At the r2SCAN meta-GGA level, an O atom (bonded to 1 In, 2 Ga and 1 Zn; 3.39 Å from the defect) at an O vacancy (charge 0; the missing O was bonded to 1 In and 3 Ga; nearest metals Ga at 1.8 Å, Ga at 2.3 Å, Ga at 2.3 Å, In at 2.4 Å and Ga at 3.6 Å) in amorphous InGaZnO4 (remark: not checked against measurements; a learned potential made the glass; it may ionize in a larger cell; with the core hole its sign may differ) shows an initial-state contribution to the O 1s binding energy shift from the average over O atoms in the defect-free film of 0.54 eV and an O 1s binding energy shift in the initial-state approximation, relative to the same atom without the defect of 0.06 eV.